Formula  Symmetry  System  Method  Remark  Result
substitutional N at the O site in an amorphous Al2O3 stack between Mo(110) electrodes with 6.2 extra O/nm²  -  in the a-Al2O3 dielectric, 5.2 Å from the terminating plane of the electrode at interface 1, first shell of 3 Al, density per area 8.9×10¹³ cm⁻²  HSE06  one site in one model; not checked against measurements  defect formation energy for electrons exchanged with the electrode Fermi level, with respect to N2 and O2 molecules 3.87 eV
AlN  -  Sc incorporated on the Al sublattice (Sc_{Al}), chemical potentials referenced to the elemental phases  rev-vdW-DF2 with HSE06 band edges  not checked against measurements  defect formation energy with EF halfway between the VBM and CBM 0.20 eV; preferred defect charge q with the electron chemical potential at mid-gap 0.00 e
gas-phase reaction GaMe2(StBu) → GaMe2(SH) + Me2C=CH2  -  -  transition-state theory on r²SCAN-D4//PBE0-D3(BJ)  not checked against measurements  common logarithm of the unimolecular rate coefficient in the high-pressure limit (s⁻¹), 200 °C -7.9; common logarithm of the unimolecular rate coefficient in the high-pressure limit (s⁻¹), 300 °C -4.0; common logarithm of the unimolecular rate coefficient in the high-pressure limit (s⁻¹), 400 °C -1.2
reaction RuCp2* → Ru(cyclo[CCHCHCHCH])(Cp)* + H* on Ru(0001) precovered with 5.0 O per nm²  -  simulation cell of 1.59 nm² in the surface plane  harmonic transition-state theory on optB88-vdW//rev-vdW-DF2  the same calculation in rev-vdW-DF2 missed its lab check on clean surfaces' barriers; any barrier to entering the layer is left out; may be too fast, as any rise to the separated fragments isn't counted  log10(reaction probability per collision from the gas) at 300 °C, site blocking by the layer ignored 0.0
ion-pair production in the gas phase (e + C2HF5 → CF3CHF⁺ + F⁻ + e)  -  parent molecule: pentafluoroethane  r²SCAN-D4//ωB97X-D3(BJ)  not checked against measurements  thermochemical threshold Eth(0 K) 11.32 eV
the aqueous cleavage of the Si-N bond of Si(OH)3-N(SiH3)2 (a cluster model of silicon nitride) by water (helped by ethylenediamine)  -  3 further explicit waters, etchant at 1 mol/L, associative path  ωB97M-V/SMD//B3LYP-D4  this method missed its lab check; the change with temperature is unreliable; ωB97M-V's Si-N barriers are far below those from measured etch rates  overall free-energy barrier ΔG‡ (80 °C, largest climb from the reactants or any earlier minimum) 75.9 kJ mol⁻¹; per-bond log10 TST rate (rate in s⁻¹) for 1 M etchant at T = 80 °C 1.6
the reaction AlClI2* → AlClI* + I* on Al/Co-terminated CoAl(110)  -  -  harmonic transition-state theory on r²SCAN+rVV10//rev-vdW-DF2  the same calculation in rev-vdW-DF2 missed its lab check on barriers; the slab's lower magnetic state isn't used  log10 of the fraction of gas-phase collisions with the surface that lead to reaction at 300 °C 0.0
gas-phase dissociation SnMe3(NSi2H6) → SnMe2(NSi2H6) + CH3  -  -  PBE0-D3(BJ)//ωB97X-D3(BJ)  not checked against measurements  bond dissociation energy (BDE) at 0 K 2.87 eV
β-Si3N4  No. 176  Ag incorporated on the Si sublattice (Ag_{Si}), net magnetization 3 μB (q = 0), 2 μB (q = -1)  HISS  such values missed their lab check  vertical luminescence energy for conduction-band electron capture, initial defect charge 0 4.60 eV; vertical optical transition energy for electron ionization at q = -1 6.07 eV; vertical transition energy for radiative hole capture, initial charge state -1 0.56 eV; vertical absorption energy for exciting a valence band electron to the defect at charge 0 2.03 eV
process NCl(g) + e⁻ → N(g) + Cl⁺(g) + 2e⁻  -  -  r²SCAN-D4//ωB97X-D3(BJ)  not checked against measurements  thermochemical threshold Eth(0 K) 16.04 eV
N_i at the Σ3 (112)[1-10] STGB in CsCl-type IrAl  -  area per solute atom of 0.88 nm²  RPBE  not checked against measurements  segregation energy at the most stable site, relative to an interstitial site in bulk IrAl (negative = favourable) -1.82 eV
Si  -  interstitial Sc atom (Sc_{i}), charge +1, spin 1, about C3v symmetry, nucleus: Si with 4 Si at 2.35 to 2.48 Å and 1 Sc at 2.77 Å, 2.77 Å from the atom with the most spin, mean of 3 alike  DD-PBE0 on HSE06 geometries  the ground state is unsure  Voronoi atomic spin population ρ 0.069 electrons
gaseous CH2SH  -  name: sulfanylmethyl radical  r²SCAN-D4//ωB97X-D3(BJ)  not checked against measurements  vertical IE 7.80 eV; anion VDE 1.12 eV
Zn at the Σ13 (431)[-111] symmetric tilt grain boundary in bcc Mo  -  area per solute atom of 1.01 nm²  RPBE  only its sign in r2SCAN was checked against measurements  solute-induced change in the work of separation per solute atom in the Rice-Wang model, lowest-energy site on either fracture surface (negative = embrittling) -1.04 eV
gaseous BiMe2(NEtMe)  -  -  PBE0-D3(BJ)  -  dipole moment 0.86 D; energy of the highest-lying occupied molecular orbital -5.66 eV; computed frontier orbital energy gap 5.25 eV; ZPE 476.8 kJ mol⁻¹; standard entropy S° at 298 K 451 J/(mol K); harmonic frequency of the mode with the highest IR intensity 2923 cm⁻¹
Mo3Si  Pm-3n  P on Mo's site  RPBE + defect scattering theory  not checked against measurements  residual resistivity per atomic percent in the dilute limit 15.2 μΩ cm per at.%